DFT results

| Compound | Space group | System | Functional | V/N [A^3/atom] |
|---|---|---|---|---|
| CuHg | Cmcm | no spin | r2SCAN | 17 |
| rhombohedral Sc₃Se₄ | #166 | - | r2SCAN | 24 |
| trigonal CdGa₂₀P₂₀S | #143 | - | r2SCANh | 20 |
| monoclinic Cs₄Cd₂GeSiTe₈ | #9 | - | r2SCAN+rVV10 | 41 |
| orthorhombic CaCu₂O₂ | #62 | - | r2SCAN+U | 14 |
| tetragonal YBiTe | #129 | - | r2SCAN+rVV10 | 30 |
| orthorhombic TlAuS | #51 | - | r2SCAN | 27 |
| hexagonal ScBeB | #194 | - | r2SCAN+rVV10 | 12 |